Zr$_{3}$CrIn$_{2}$C$_{2}$ (P3m1, #156) by r2SCAN+rVV10 -> magnetic moment 0.25 μB per atom
SrAg$_{2}$GeS$_{2}$Se$_{2}$ (P1, #1) by DFT (PBEsol) -> volume 23.2 Å³ per atom
ordered Cd$_{0.25}$Hg$_{0.75}$Te (Pmn2$_{1}$, #31), -0.75% biaxial strain in the (001) plane by GAM -> volume 39.0 Å³ per atom
Au$_{2}$CdSiSe$_{4}$ (Pmn2$_{1}$, #31) by MACE-MPA-0+D3(BJ) (machine-learned potential) -> shear modulus (Hill average) 10.82 GPa, Young's modulus (Hill average) 29.41 GPa, Poisson's ratio (Hill average) 0.360, longitudinal speed of sound in a polycrystal 2.619 km/s, transverse speed of sound in a polycrystal 1.226 km/s, elastic Debye temperature 141.4 K
RuCu2Al3 (P-3m1) by WC -> density of states within about 0.2 eV of the Fermi level 0.308 states/eV per atom
Au$_{2}$Ag$_{3}$ (R$\bar{3}$m, #166) by MS-B86bl -> density of states within about 0.2 eV of the Fermi level 0.270 states/eV per atom
Ge$_{2}$TiSiO$_{8}$ (Pmmm, #47) by DFT-LDA -> volume 9.2 Å³ per atom
La4Al3InO12 (P-1) by DFT (r2SCAN) (remark: doubtful) -> hole mass (harmonic mean over directions) 2.278 m_e
LaSe$_{5}$ (Cmcm, #63) by HSE06+D3(BJ) (remark: doubtful: it includes the strain energy of another functional's geometry) -> formation energy -0.74 eV per atom
LiRa$_{2}$ReO$_{6}$ (Fm$\bar{3}$m, #225) by DFT (r2SCAN) -> electron effective mass 1.01 electron masses
Ti$_{3}$TaAl$_{2}$C$_{2}$ (P3m1, #156), +1.5% biaxial strain in the (10-10) plane by DFT-LDA -> density of states within about 0.2 eV of the Fermi level 0.376 states/eV per atom
LaPtAl (C2/m, #12) by hybrid DFT (HSE06) -> density of states within about 0.2 eV of the Fermi level 0.406 states/eV per atom